Simulation summary

| Formula | Case | Functional | Remark | Result |
|---|---|---|---|---|
| Si2Cl6 on fluorinated wurtzite ZnO(10-10) with 11.9 F/nm² | coverage 0.75 per nm², reacted: split into Si2Cl4 (on F and O) and 2 × Cl (on Zn), 2 Si-Cl bonds opened | HSE06-D3//r2SCAN+rVV10 | not checked against measurements; the surface is metastable, as it has a lower form; other products may be lower | reactive adsorption energy from the gas (negative if exothermic) -1.98 eV |
| interstitial Ni atom in amorphous hydrogenated silicon nitride, a-SiN:H, containing 20 at.% H | charge q = 0, average of all cells | r²SCAN | the glass is a bond-switching model | Bader charge of Ni (at the start of migration) -0.08 e; net spin moment (at the start of migration) 0 μB; distance from Ni to its nearest atom (at the start of migration) 1.51 Å; strain energy of the glass (at the start of migration) 2.54 eV |
| gas-phase dissociation InMe2⁺ → InMe + CH3⁺ | - | ωB97M-V//ωB97X-D3(BJ) | not checked against measurements | dissociation energy at 0 K 5.04 eV |
| Ti(NH3)F4(ads) → Ti(NH3)F3(ads) + F(ads) on TiN(100) with mixed N/Ti termination | - | harmonic transition-state theory on optB88-vdW//rev-vdW-DF2 | the same calculation in rev-vdW-DF2 missed its lab check on barriers | log10 of the forward rate constant in s⁻¹ (200 °C) -3.8; log10 of the forward rate constant in s⁻¹ (300 °C) -1.1; log10 of the forward rate constant in s⁻¹ (400 °C) 0.7 |